{"compound": "Mn2CrSi", "space_group": "Fm-3m", "method": "PBE", "mean atomic volume [A^3/atom]": 10.9}
{"compound": "F4RbV", "space_group": "Cmcm, No. 63", "method": "r2SCAN+U", "formation energy [eV atom⁻¹]": -3.20}